First-principles data

Calculations on orthorhombic RbSrInTe3 (Cmcm) with r²SCAN+rVV10 yield a rubidium 4p occupation number per atom of 6.0, a rubidium 4p band centre (filled states only, valence band top at zero) of -11.01 eV, an indium 5s occupation number per atom of 1.1, an indium 5s band centre (filled states only, valence band top at zero) of -5.78 eV, an indium 5p occupation number per atom of 1.9 and a tellurium 5s occupation number per atom of 1.8.
Calculations on tetragonal BaFeRhAs2 (I-4m2) with r²SCAN yield a barium 5p occupation number per atom of 6.0, a Ba 5p-band center vs. EF (occupied states) of -14.13 eV, an iron 3d occupation number per atom of 6.7, a Fe 3d-band center vs. EF (occupied states) of -3.03 eV, a rhodium 4d occupation number per atom of 8.4 and a Rh 4d-band center vs. EF (occupied states) of -3.00 eV.
With r²SCAN, we obtain for tetragonal SrRhPF (P4/nmm) a rhodium 4d occupation number per atom of 8.3, a Rh 4d-band center vs. EF (occupied states) of -3.81 eV, a phosphorus 3p occupation number per atom of 3.8, a P 3p-band center vs. EF (occupied states) of -4.51 eV, a fluorine 2p occupation number per atom of 5.8 and a F 2p-band center vs. EF (occupied states) of -6.92 eV.
With r²SCAN, we obtain for tetragonal NbNi3Al2 (P4/mmm) a niobium 4d occupation number per atom of 4.3, a Nb 4d-band center vs. EF (occupied states) of -2.46 eV, a nickel 3d occupation number per atom of 8.9, a Ni 3d-band center vs. EF (occupied states) of -2.45 eV, an aluminum 3p occupation number per atom of 2.5 and an Al 3p-band center vs. EF (occupied states) of -4.52 eV.
Calculations on cubic MgCu2Al (Fm-3m) with r²SCAN yield a copper 3d occupation number per atom of 9.8, a Cu 3d-band center vs. EF (occupied states) of -3.77 eV, an aluminum 3p occupation number per atom of 3.2 and an Al 3p-band center vs. EF (occupied states) of -3.49 eV.
Calculations on tetragonal Sr2Pd3ZnAs4 (P-4m2) with r²SCAN yield an arsenic 4p occupation number per atom of 4.0 and an As 4p-band center vs. EF (occupied states) of -3.54 eV.
With r²SCAN+rVV10, we obtain for orthorhombic LaScSe3 (Pnma) a lanthanum 5d occupation number per atom of 1.7, a lanthanum 4f occupation number per atom of 0.2, a lanthanum 4f band centre (filled states only, valence band top at zero) of -2.08 eV, a scandium 3d occupation number per atom of 1.6, a selenium 4p occupation number per atom of 4.7 and a selenium 4p band centre (filled states only, valence band top at zero) of -2.85 eV.
Calculations on rhombohedral Sr2Au6Zn3 (R-3c) with r²SCAN yield a gold 5d occupation number per atom of 9.8, an Au 5d-band center vs. EF (occupied states) of -4.71 eV, a zinc 3d occupation number per atom of 10 and a Zn 3d-band center vs. EF (occupied states) of -7.71 eV.